First-principles data

crystal; symmetry; functional; magnetic moment [μ_B/atom]
Y₃Ir₂Ag; No. 123; r²SCAN; 0.0
FeRhPt₄; No. 2; r²SCAN; 1.1
C₉H₁₄GdN₃O₁₀; No. 2; r2SCAN+rVV10; 0.2
RbBiMnCl6; P-31c; r2SCAN+U+rVV10; 0.6
TiAuZn; No. 194; r²SCAN; 0.0
KYb(BH4)4; C2/c; r²SCAN; 0.0
Rb₂CuHgBr₆; No. 14; r2SCAN+U+rVV10; 0.0
SrPuO₂(SeO₃)₂; No. 2; r2SCAN+U; 0.2
LiCa3PtO6; R-3c; r²SCAN; 0.1
Ag3Mg2RuO6; C2/m; r²SCAN; 0.0
EuB₂Se₄; No. 97; r²SCAN; 1.0
CaV₂As₂; No. 139; r²SCAN; 0.0